## rearranged hydroxylated (OH-terminated) hexagonal La2O3(0001) surface at an adsorbed HCl coverage of 3.3 nm⁻², 1.20 nm² surface cell
r2SCAN+rVV10 results
remark: a rebuilt layer, which a real surface needn't reach
mean Bader charge (added Cl bonded to 2 La): -0.77 e
mean Cl-La bond length (added Cl bonded to 2 La): 2.970 Å

## hydroxylated rutile SnO2(110), with 4.7 terminal OH and 4.7 bridging OH per nm², after adsorbing 1.6 HF per nm², 1.29 nm² surface cell
r2SCAN+rVV10 results
remark: sensitive to the slab's thickness
mean Bader charge (added F bonded to 1 Sn): -0.76 e
mean F-Sn bond length (added F bonded to 1 Sn): 1.976 Å

## initially bare rutile TiO2(110) surface at HCl coverage of 3.5 nm⁻², 1.15 nm² surface cell
r2SCAN+rVV10 results
remark: a rebuilt layer, which a real surface needn't reach; sensitive to the slab's thickness
mean Bader charge (added H bonded to 1 O): 0.63 e
mean H-O bond length (added H bonded to 1 O): 0.979 Å

## S-covered Al(110) at a coverage of 17.8 S atoms/nm², starting from the clean surface, 0.90 nm² surface cell
r2SCAN+rVV10 results
remark: a rebuilt layer, which a real surface needn't reach
mean Bader charge (added S bonded to 3 Al, with at least one of those over 0.6 Å above it): -1.63 e
mean S-Al bond length (added S bonded to 3 Al, with at least one of those over 0.6 Å above it): 2.328 Å

## initially bare TiN(100), after adsorbing 1.4 F per nm², 0.71 nm² cell
r2SCAN+rVV10 results
mean Bader charge (added F bonded to 1 Ti): -0.69 e
mean F-Ti bond length (added F bonded to 1 Ti): 1.814 Å

## rearranged configuration of a-Si3N4 with surface NH2 and NH after HCl adsorption at 3.4 molecules/nm², 1.16 nm² surface cell
r2SCAN+rVV10 results
remark: a rebuilt layer, which a real surface needn't reach; one patch of a glass that a learned potential made
mean Bader charge (added Cl bonded to 1 Si): -0.80 e
mean Cl-Si bond length (added Cl bonded to 1 Si): 2.083 Å

## OH-terminated amorphous HfO2 (6.7 nm⁻² initially) after OH-to-Br exchange of 5.0 nm⁻², 1.20 nm² surface cell
r2SCAN+rVV10 results
remark: a rebuilt layer, which a real surface needn't reach; one patch of a glass that a learned potential made
mean Bader charge (added Br bonded to 2 Hf): -0.65 e
mean Br-Hf bond length (added Br bonded to 2 Hf): 2.824 Å

## α-cristobalite SiO2(101) with 4.9 single silanols per nm², after replacing 4.9 OH per nm² by Cl, 1.63 nm² surface cell
r2SCAN+rVV10 results
mean Bader charge (added Cl bonded to 1 Si): -0.78 e
mean Cl-Si bond length (added Cl bonded to 1 Si): 2.018 Å

## Si(100)-(2×1), with one H on each dimer atom, after replacing 1.7 H per nm² by Cl, 1.18 nm² cell
r2SCAN+rVV10 results
mean Bader charge (added Cl bonded to 1 Si): -0.78 e
mean Cl-Si bond length (added Cl bonded to 1 Si): 2.077 Å

## H-covered Pt(111) at a coverage of 7.5 H atoms/nm², starting from the clean surface, 0.80 nm² surface cell
r2SCAN+rVV10 results
remark: r2SCAN+rVV10's magnetism here may be an artefact
mean Bader charge (added H bonded to 1 Pt): 0.03 e
mean H-Pt bond length (added H bonded to 1 Pt): 1.543 Å

## OH/H2O-terminated GaN(0001) (3:1, one ligand on every top Ga) after HF adsorption at 7.6 nm⁻², 1.05 nm² surface cell
r2SCAN+rVV10 results
remark: a rebuilt layer, which a real surface needn't reach; the polar slab has an unscreened field; the starting surface has a lower form
mean Bader charge (added H bonded to 1 O): 0.63 e
mean H-O bond length (added H bonded to 1 O): 0.994 Å

## hydroxylated (0001) surface of wurtzite ZnO, bearing 5.6 bridging OH per nm², after uptake of 7.4 HCl per nm², 1.08 nm² surface cell
r2SCAN+rVV10 results
remark: a rebuilt layer, which a real surface needn't reach; the polar slab has an unscreened field
mean Bader charge (added H bonded to 1 O): 0.57 e
mean H-O bond length (added H bonded to 1 O): 0.969 Å